Calculated properties

Formula  Case  Theory  Remark  ⁹¹Zr isotropic hyperfine coupling constant [MHz]
baddeleyite (zirconium dioxide)  (Y_Zr + V_O) complex, charge 0, spin 1/2, on the O site with 3 Zr at a mean 2.09 Å, about C1 symmetry, nucleus: Zr with 7 O at 2.06 to 2.27 Å, 3.4 Å from the atom with the most spin  HSE06  hardly checked against measurements for such a metal; much of the isotropic part may be the PAW potential's error; the isotropic part is numerically unsure by about 3 MHz; the orbital term is left out, and may be large; the isotropic part lacks core polarization  -8.32